- In2Ga5AlN8 (space group P3m1), (0001) plane strained biaxially by +0.8%: DFT (PBE) hole mass (harmonic mean over directions) 0.549 m_e, energy relative to the unstrained cell 1.602 meV/atom, mean in-plane stress, positive in tension 2.596 GPa
- MgSnZn2O4 (space group P-42m), external pressure of 4 GPa: DFT (PBE) (remark: doubtful) hole mass (harmonic mean over directions) 1.709 m_e
- rock-salt BaO, external pressure of 2 GPa: PBE+SOC hole mass (harmonic mean over directions) 0.981 m_e
- HfSnSi2O8 (space group I-4m2): DFT (PBEsol) hole mass (harmonic mean over directions) 2.233 m_e
- Sr2HfTiO6 (space group P4/mmm): DFT (PBE) (remark: doubtful) hole mass (harmonic mean over directions) 1.218 m_e
- rutile SnO2 (space group P42/mnm): DFT (PBE) hole mass (harmonic mean over directions) 1.474 m_e
- orthorhombic MgSiN2, (001) plane strained biaxially by +0.8%: mBJ hole mass (harmonic mean over directions) 1.661 m_e
- AlB3N4 (space group Amm2): r²SCAN+rVV10 (remark: doubtful) hole mass (harmonic mean over directions) 1.329 m_e
- WSSe (space group P-6m2), (0001) plane strained biaxially by -1%: vdW-DF-cx hole mass (harmonic mean over directions) 0.783 m_e, energy relative to the unstrained cell 3.242 meV/atom, mean in-plane stress, positive in tension -2.875 GPa
- LaYAl2O6 (space group I-42m): DFT (PBE) hole mass (harmonic mean over directions) 1.082 m_e
- GaB3N2P2 (space group R3m): rev-vdW-DF2 hole mass (harmonic mean over directions) 0.408 m_e
- GeC7 (space group P-43m): DFT (PBE) hole mass (harmonic mean over directions) 0.351 m_e
- Cu4In3AlO8 (space group P2/m), -0.5% [001] uniaxial strain: DFT (PBEsol) (remark: doubtful) hole mass (harmonic mean over directions) 3.163 m_e
- Bi2Sc4SeTe8 (space group Cm): DFT-LDA hole mass (harmonic mean over directions) 0.463 m_e
- ordered MgS0.5Te0.5 (space group Cm): DFT (PBEsol) hole mass (harmonic mean over directions) 0.497 m_e
- HfPtS4 (space group P2/m): optB88-vdW hole mass (harmonic mean over directions) 0.588 m_e
- ordered Hf0.75Zr0.25Se2, two-dimensional crystal, uniaxial Δa/a_0 = +1.5%, with a the shortest lattice vector: DFT (PBE) hole mass (harmonic mean over directions) 0.179 m_e, energy relative to the unstrained cell 1.751 meV/atom, uniaxial stress, positive in tension 0.940 N/m
- Sc2GaAl3N6 (space group P-1): DFT (PBEsol) hole mass (harmonic mean over directions) 0.367 m_e
- ordered Ge1.5Si1.5N4 (space group C2): DFT (PBE) (remark: doubtful) hole mass (harmonic mean over directions) 1.408 m_e
- GaAl5P6 (space group Cm): GLLB-SC hole mass (harmonic mean over directions) 0.364 m_e
- LaAlO3 (space group Imma), +3.6% biaxial strain in the (001) plane: r²SCAN+D4 (remark: doubtful) hole mass (harmonic mean over directions) 1.626 m_e
- YSc2AlN4 (space group I-4m2): DFT (PBE) hole mass (harmonic mean over directions) 0.346 m_e
- ScAl3O6 (space group Cm), (100) plane strained biaxially by +0.5%: DFT (PBE) hole mass (harmonic mean over directions) 2.507 m_e, energy relative to the unstrained cell 0.400 meV/atom, mean in-plane stress, positive in tension 1.552 GPa
- BaSrHfTiO6 (space group P4/nmm): DFT (PBEsol) (remark: doubtful) hole mass (harmonic mean over directions) 1.207 m_e
- ZrPtS4 (space group P2/m), +1.5% biaxial strain in the (100) plane, other dimensions held: vdW-DF2 hole mass (harmonic mean over directions) 0.703 m_e
- InB3N4 (space group P-43m): DFT-LDA (remark: doubtful) hole mass (harmonic mean over directions) 1.020 m_e
- AgScSSe (space group Cc): DFT-LDA (remark: doubtful) hole mass (harmonic mean over directions) 1.083 m_e
- ordered In0.5Al0.5N (space group P-6m2): r2SCAN meta-GGA hole mass (harmonic mean over directions) 0.603 m_e
- GePtF6 (space group R-3m): DFT (PBE) (remark: doubtful) hole mass (harmonic mean over directions) 2.629 m_e
- K2NaCl3 (space group I4/mmm): vdW-DF-cx hole mass (harmonic mean over directions) 1.905 m_e
- cubic perovskite PbSnO3 (space group Pm-3m): rSCAN (remark: doubtful) hole mass (harmonic mean over directions) 1.481 m_e
- HgBr (space group I4/mmm), +0.8% uniaxial strain along [100]: rev-vdW-DF2 (remark: doubtful) hole mass (harmonic mean over directions) 0.653 m_e